Computed values

free-standing 2H-MoSe2 monolayer containing Ta_Mo beside V_Se was studied in r²SCAN+rVV10 (remark: not checked against measurements), where its binding energy (positive if they attract) (between neutral defects) equals 0.08 eV.
Within r²SCAN+rVV10, a surface Ti atom (bonded to 8 Si, and to Cl of the adsorbate; 0.1 Å above the adsorbate-free surface's top heavy atom) beside reacted MoO2Cl2 (split into ClMoO2 (on Si and Ti) and Cl (on Ti)) on pristine C54 TiSi2(001) (at a coverage of 0.64/nm²) (remark: the thin slab distorts; the surface is metastable, as it has a lower form; other products may be lower) is found to have a shortest bond length Ti-Si of 2.63 Å, a longest bond length Ti-Si of 2.93 Å and a bond length Ti-Cl (to the adsorbate) of 2.28 Å.
Re at the Σ7 (321)[-111] symmetric tilt grain boundary in bcc Mo (substituting for Mo 3.3 Å from the boundary plane, one solute atom per 0.93 nm²) was studied in r2SCAN meta-GGA (remark: this method missed its lab check), where its segregation energy from a substitutional site in bulk Mo (negative if bound) equals -0.07 eV.
Within r²SCAN ΔSCF on r²SCAN+rVV10 geometries, a surface Si atom (bonded to 3 N, and to C of the adsorbate; 1.2 Å below the adsorbate-free surface's top heavy atom) beside reacted AlMe2(OiPr) (split into C4H10AlFO (with F from the slab, on F) and CH3 (on Si)) on β-Si3N4(0001) with 6.0 F and 6.0 NH per nm² (at a coverage of 0.67/nm²) (remark: its lab check passed, but had no case like this; other products may be lower) is found to have a core-level Si 2p3/2 binding energy (from the vacuum level of the adsorbate-free surface, calibrated to one measured line) of 106.47 eV, a core-level Si 2p3/2 binding-energy shift (relative to the substrate's own line) of -0.32 eV, an initial-state part of the Si 2p3/2 shift (relative to the substrate's own line) of -0.51 eV and a final-state (screening) part of the Si 2p3/2 shift (relative to the substrate's own line) of 0.19 eV.
An O atom (bonded to 4 In at 2.22 to 2.29 Å) in a-InGaZnO (In:Ga:Zn = 10:1:1) (pristine, quenched model 3) was studied in r2SCAN meta-GGA (remark: such values missed their lab check; a learned potential made the glass), where its quadrupole coupling C_Q of ¹⁷O equals -2.77 MHz and its field-gradient asymmetry η equals 0.65.
the reaction CH3C(C)(CH3)NH2* → CH3C(CH3)NH2* + C* on Rh(111) was studied in r²SCAN+rVV10//rev-vdW-DF2 (remark: the same calculation in rev-vdW-DF2 missed its lab check; the barrier may be too low, as DFT didn't follow the whole path; the slab's lower magnetic state isn't used), where its activation barrier from the adsorbed reactant equals 1.19 eV.
Within r²SCAN with HSE06 band edges, F on O's site in anatase TiO2 (I41/amd) (with the pure elements as reservoirs) (remark: not checked against measurements) is found to have a formation energy with Fermi level in mid gap of -2.07 eV and a most stable charge with Fermi level in mid gap of 1 e.
amorphous Mo2C with one added Rh atom (atom relaxed after insertion at the largest voids, unweighted mean over sites) was studied in r2SCAN meta-GGA (remark: a learned potential made the glass), where its Bader charge of Rh (at the easiest hop's saddle) equals -0.58 e, its Bader volume of Rh (at the easiest hop's saddle) equals 16.6 Å³, its magnetic moment of Rh (at the easiest hop's saddle) equals 0.0 μB and its distance from Rh to its nearest atom (at the easiest hop's saddle) equals 2.25 Å.
Within PBEsol on r²SCAN+rVV10 geometries, a slab model of the orthorhombic Pca21 HfO2 (001) surface (free-standing, 6 cation layers) (polar axis c, 1×2 cell, with 2 × (OH⁻ added on the positive face and H⁺ added on the negative face), doped with 1 Y for Hf and 1 interstitial H per 52 Å² cell, dopants in the middle layers) (remark: not checked against measurements; includes a lasting rearrangement of the host; sensitive to the arrangement of H; its sign can depend on which middle layer the dopants took) is found to have a change on doping in the vacuum-level step (polarization's positive face minus polarization's negative face) of -0.18 eV.
Within r2SCAN meta-GGA, an O atom (neighbours Ga at 1.87 Å (which has 4 O), Zn at 2.07 Å (2 O), In at 2.16 Å (5 O), Zn at 2.17 Å (4 O); 3.56 Å from the defect) at an O vacancy holding one H (charge -1; as H on metal; the missing O was bonded to 1 Ga and 2 Zn; nearest metals Zn at 1.9 Å, Ga at 2.0 Å, Zn at 2.1 Å, Ga at 2.6 Å and Zn at 2.9 Å) in amorphous InGaZnO4 (a-InGaZnO4) (remark: such values missed their lab check; a learned potential made the glass; metals trap two of the electrons, and in HSE06 such forms are almost never as stable as charge +1; includes a lasting rearrangement of the glass) is found to have a quadrupole coupling C_Q of ¹⁷O of 3.28 MHz and a field-gradient asymmetry η of 0.49.
the gas-phase dissociative electron attachment e⁻ + MnMe(CO)2 → Mn(CO)2⁻ + CH3 was studied in B2GP-PLYP-D3(BJ)//ωB97X-D3(BJ) (remark: not checked against measurements; spin-contaminated; a ground state's spin is unsure), where its thermochemical threshold energy at 0 K equals 1.50 eV.
Within B3LYP-D4/C-PCM, the fourth intermediate in the aqueous cleavage of the Si-O bond of SiF3-OSiH3 (a cluster model of SiO2) by water (helped by F⁻) (3 further explicit waters, etchant at 1 mol/L, associative path; at this point: adduct) is found to have a Si-O distance (bond to the leaving group) of 1.663 Å.
Within PBE0-D3(BJ)//ωB97X-D3(BJ), the gas-phase dissociative electron attachment e⁻ + Rh(allyl)(CO)2 → Rh(CO)2⁻ + allyl (remark: not checked against measurements) is found to have a thermochemical threshold energy at 0 K of 1.16 eV.
Within HSE06-D3(BJ)//r²SCAN+rVV10 with a ωB97M-V cluster correction, the etch step (*Si)SiBr3 + HBr(g) → *SiH + SiBr4(g) (HBr breaking the last Si-Si back bond; once the site has reacted with 2 HBr) on H-Si(100) surface (2×1, 1 H on each dimer atom) (1.18 nm² surface cell) (remark: r2SCAN+rVV10 missed its lab check on barriers; a lower path may exist) is found to have an activation barrier (from the adsorbed state) of 2.15 eV, a transition-state energy (relative to the separated reactants) of 1.91 eV and an overall barrier (largest rise from any state to a later one, desorption included) of 2.15 eV.
SbOF⁻(g) → SbF(g) + O⁻(g) was studied in ωB97M-V//ωB97X-D3(BJ) (remark: not checked against measurements), where its dissociation energy at 0 K equals 4.79 eV.
Within DFT (PBEsol), Ta_5 on O-terminated TiN(111), O filling every site of the next N layer (lowest-energy structure found, unreacted with the surface) (remark: the same calculation in r2SCAN+rVV10 missed its lab check; a larger cell may hold a lower, longer shape; rests on an intact structure that is metastable against reacting with the surface; a cluster reacted with the surface in this method; an idealized termination; the flat form isn't level) is found to have a binding energy per atom against isolated adatoms (positive if bound) of -0.12 eV, an energy per atom relative to the bulk metal of 2.27 eV, a binding energy per atom against free atoms (positive if bound) of 6.66 eV and an energy to split into adsorbed clusters of 3 and 2 atoms of 3.48 eV.
Within rev-vdW-DF2//r²SCAN+rVV10, the reaction HfCp2Me2 → Hf(C5H5)2Me* + Me* (HfCp2Me2 = bis(cyclopentadienyl)dimethylhafnium) at a full inhibitor layer of butanal (bound by butanal → C4H7O* + ½ H2; 4.0 per nm²) on bare W(110) (1.48 nm² cell) (remark: not checked against measurements; other bonds change too; the inhibitors move aside, over an unknown barrier; the top may be a constrained point on the way into the layer) is found to have a transition-state energy (relative to the separated reactants) of -0.14 eV and a shift of the transition-state energy by the inhibitor (inhibited less uninhibited surface, each at its best site) of 1.74 eV.
Within HSE06 on r²SCAN geometries, an O atom (bonded to 3 Ga at 1.89 to 1.91 Å) (the lower in coupling of 2 such) in amorphous In-Ga oxide (In:Ga = 1:5) (defect-free, quenched sample 1) (remark: such values missed their lab check; a learned potential made the glass) is found to have a quadrupole coupling C_Q of ¹⁷O of 4.68 MHz.
Within r2SCAN meta-GGA, cerium-doped HfO2 in the polar Pca2_1 phase, Ce on 6.25% of cation sites (in-plane lattice fixed to the polar phase's (111) plane at +2% biaxial strain, most stable orientation of this phase, one Hf30Ce2O64 special quasirandom structure) (remark: not checked against measurements) is found to have an energy relative to the polar Pca21 film of 0.0 meV per formula unit.
polar orthorhombic (Pca21) HfO2 with Gd on 3.12% of the cation sites and F on 1.56% of the anion sites (zero stress, single Hf31GdO63F SQS, single domain, axis 1 ∥ long axis, axis 3 ∥ P (fluorite reference)) was studied in r²SCAN+rVV10 (remark: not checked against measurements), where its piezoelectric constant d33 equals -2.2 pm/V, its piezoelectric constant d31 equals -2.5 pm/V, its piezoelectric constant d32 equals -1.8 pm/V, its piezoelectric constant d15 equals -2.4 pm/V, its piezoelectric constant d24 equals 6.6 pm/V and its piezoelectric constant d33,f of a clamped film (along c) equals -3.54 pm/V.
Within r²SCAN with HSE06 band edges, the point defect La_Ga in corundum-type Ga2O3 (using elemental reference phases for the atomic chemical potentials) (remark: not checked against measurements) is found to have a formation energy with Fermi level in mid gap of -1.54 eV and a most stable charge with Fermi level in mid gap of 0.00 e.
gas-phase negative ion formation via e⁻ + CuH2 → CuH⁻ + H was studied in PBE0-D3(BJ)//ωB97X-D3(BJ) (remark: not checked against measurements; the double hybrid and the other functionals disagree), where its thermochemical threshold energy at 0 K equals 0.86 eV.
Within PBEsol + a Boltzmann size-effect model, Ti2Rh (I4/mmm) (Fuchs–Sondheimer p = 0, no grain-boundary scattering, averaged over orientations) (remark: not checked against measurements; its bulk resistivity comes from a calculation that missed its lab check) is found to have a thin-film resistivity at 295 K (5 nm thick) of 24.1 μΩ cm, a thin-film resistivity at 295 K (10 nm thick) of 17.4 μΩ cm, a thin-film resistivity at 295 K (20 nm thick) of 13.7 μΩ cm and a thin-film resistivity at 295 K (50 nm thick) of 11.5 μΩ cm.
the gas-phase dissociative ionization e⁻ + Sb(NMe2)3 → Sb(NMe2)2 + NMe2⁺ + 2 e⁻ was studied in B2GP-PLYP-D3(BJ)//ωB97X-D3(BJ) (remark: not checked against measurements; a ground state's spin is unsure; the ion is taken intact, though it has a lower isomer), where its thermochemical threshold energy at 0 K equals 11.17 eV.